{"compound": "SnAlCuO4", "space_group": "#74", "system": "neutral Cu interstitial, pure-element reservoirs, 28-atom supercell", "method": "PBE", "defect formation energy [eV]": 2.1}
{"compound": "cubic La2O3", "space_group": "#206", "system": "neutral La vacancy defect (site 2 of 2), in the lanthanum-rich limit, using a cell of 40 atoms", "method": "r2SCAN", "defect formation energy [eV]": 14.0}
{"compound": "Li2PtH4", "space_group": "I4/mmm", "system": "neutral Li vacancy, 28-atom cell, from the pure elements", "method": "r2SCAN", "defect formation energy [eV]": 4.1}
{"compound": "Ge3Si", "space_group": "P-1", "system": "neutral Ge vacancy (site 6 of 6), 32-atom cell, Ge-rich", "method": "MACE-MPA-0 (machine-learned potential)", "defect formation energy [eV]": 2.2}
{"compound": "BN", "space_group": "#187", "system": "neutral N interstitial, in the boron-rich limit, using a cell of 48 atoms", "method": "PET-OMat-S (machine-learned potential)", "remark": "doubtful: it includes the strain energy of another functional's geometry", "defect formation energy [eV]": 6.5}
{"compound": "Ti3HfO8", "space_group": "#65", "system": "neutral Hf-on-Ti antisite defect (site 1 of 2), pure-element reservoirs, 24-atom supercell", "method": "PET-OMat-S (machine-learned potential)", "defect formation energy [eV]": -1.4}
{"compound": "InAlO3", "space_group": "R3m", "system": "neutral Al-on-In antisite, 35-atom cell, from the pure elements", "method": "PBE", "defect formation energy [eV]": -3.1}
{"compound": "Zn4Li4As3P", "space_group": "#215", "system": "neutral Li-on-Zn antisite defect, pure-element reservoirs, 24-atom supercell", "method": "PBE", "remark": "doubtful: it includes the strain energy of another functional's geometry", "defect formation energy [eV]": -0.2}
{"compound": "SrAuSi3", "space_group": "I4mm", "system": "neutral N interstitial, under +0.75% of biaxial strain in the (001) plane (on the ordered crystal's own axes), 25-atom cell, from the pure elements", "method": "PBE+D3", "remark": "doubtful: it includes the strain energy of another functional's geometry", "defect formation energy [eV]": -0.2}
{"compound": "antiperovskite SnCa3O", "system": "neutral O vacancy defect, pure-element reservoirs, 35-atom supercell", "method": "PBEsol", "defect formation energy [eV]": 6.8}
{"compound": "ZrHfO4", "space_group": "#88", "system": "neutral Zr-on-Hf antisite defect, pure-element reservoirs, 24-atom supercell", "method": "PET-OMat-S (machine-learned potential)", "defect formation energy [eV]": 0.3}
{"compound": "CuBa2O2Se", "space_group": "#123", "system": "neutral Cu vacancy defect, pure-element reservoirs, 24-atom supercell", "method": "PET-OMat-S (machine-learned potential)", "defect formation energy [eV]": 0.6}
{"compound": "4H-BaRuO3", "space_group": "P63/mmc", "system": "neutral Ba vacancy (site 2 of 2), 40-atom cell, from the pure elements", "method": "PBE", "remark": "doubtful: it includes the strain energy of another functional's geometry", "defect formation energy [eV]": 5.7}
{"compound": "Tl3AsSe3", "space_group": "#160", "system": "neutral Tl interstitial, pure-element reservoirs, 28-atom supercell", "method": "r2SCAN+rVV10", "defect formation energy [eV]": 0.9}
{"compound": "Al10MoW", "space_group": "#149", "system": "neutral Al vacancy defect (site 2 of 5), pure-element reservoirs, 36-atom supercell", "method": "PET-OMAD-S (machine-learned potential)", "defect formation energy [eV]": 1.5}
{"compound": "Pt2GeSi", "space_group": "#6", "system": "neutral Ge-on-Si antisite defect (site 4 of 4), pure-element reservoirs, 32-atom supercell", "method": "r2SCAN", "defect formation energy [eV]": 0.4}
{"compound": "HfNbTe4", "space_group": "#187", "system": "neutral Te-on-Nb antisite defect, pure-element reservoirs, 24-atom supercell", "method": "rev-vdW-DF2", "defect formation energy [eV]": 2.0}
{"compound": "MnB2", "space_group": "#191", "system": "neutral Mn vacancy defect, in the boron-rich limit, using a cell of 24 atoms", "method": "r2SCAN", "remark": "not the ground state; doubtful: it includes the strain energy of another functional's geometry", "defect formation energy [eV]": 0.3}
{"compound": "WTiSi4", "space_group": "#22", "system": "neutral W vacancy defect, pure-element reservoirs, 36-atom supercell", "method": "PET-MAD-S 1.6 (machine-learned potential)", "defect formation energy [eV]": 2.9}
{"compound": "MoW2TaSe8", "space_group": "#25", "system": "neutral W vacancy defect (site 2 of 2), pure-element reservoirs, 24-atom supercell", "method": "PBE", "remark": "doubtful: it includes the strain energy of another functional's geometry", "defect formation energy [eV]": 4.6}
{"compound": "ZnMg3N", "space_group": "#166", "system": "neutral N-on-Zn antisite defect, pure-element reservoirs, 40-atom supercell", "method": "PBE", "remark": "doubtful", "defect formation energy [eV]": 0.0}
{"compound": "MgZnO2", "space_group": "P3m1", "system": "neutral Mg vacancy, 36-atom cell, from the pure elements", "method": "MACE-MPA-0 (machine-learned potential)", "defect formation energy [eV]": 6.5}
{"compound": "layered TiLiO2", "space_group": "#166", "system": "neutral Li vacancy defect, pure-element reservoirs, 28-atom supercell", "method": "MACE-MPA-0 (machine-learned potential)", "defect formation energy [eV]": 1.1}
{"compound": "MoWSe2Te2", "space_group": "#156", "system": "neutral Mo vacancy defect, pure-element reservoirs, 24-atom supercell", "method": "r2SCAN+rVV10", "remark": "doubtful: it includes the strain energy of another functional's geometry", "defect formation energy [eV]": 4.0}
{"compound": "Nb6BC3", "space_group": "#5", "system": "neutral C vacancy defect (next to 1 B), pure-element reservoirs, 30-atom supercell", "method": "MACE-MPA-0 (machine-learned potential)", "defect formation energy [eV]": 1.0}
{"compound": "LaAgHf2O6", "space_group": "Pmn21", "system": "neutral Ag vacancy, 40-atom cell, from the pure elements", "method": "r2SCAN", "remark": "doubtful: it includes the strain energy of another functional's geometry", "defect formation energy [eV]": 1.2}
{"compound": "Al9Nb2Ti", "space_group": "#12", "system": "neutral Ti-on-Nb antisite defect, pure-element reservoirs, 24-atom supercell", "method": "SevenNet-l3i5 (machine-learned potential)", "defect formation energy [eV]": 0.0}
{"compound": "ZrTiO4", "space_group": "P2/c", "system": "neutral Zr vacancy, 36-atom cell, from the pure elements", "method": "r2SCAN", "remark": "doubtful: it includes the strain energy of another functional's geometry", "defect formation energy [eV]": 15.4}
{"compound": "AlGa2Sb3", "space_group": "#156", "system": "neutral Sb vacancy defect (site 2 of 6), pure-element reservoirs, 36-atom supercell", "method": "PBE+D3", "remark": "doubtful: it includes the strain energy of another functional's geometry", "defect formation energy [eV]": 2.4}
{"compound": "MoSnS2Se2", "space_group": "#156", "system": "neutral S-on-Mo antisite defect (site 1 of 2), pure-element reservoirs, 36-atom supercell", "method": "r2SCAN+rVV10", "defect formation energy [eV]": 4.6}
{"compound": "CdZn2O3", "space_group": "P63mc", "system": "neutral Cd vacancy, 36-atom cell, from the pure elements", "method": "MACE-MPA-0 (machine-learned potential)", "defect formation energy [eV]": 3.9}
{"compound": "Cd2Mg2S3Se", "space_group": "#65", "system": "neutral Se vacancy defect, biaxially strained by -1% in the (010) plane (tetragonal {001}), cell of 32 atoms, relative to the elemental phases", "method": "PBE", "defect formation energy [eV]": 2.2}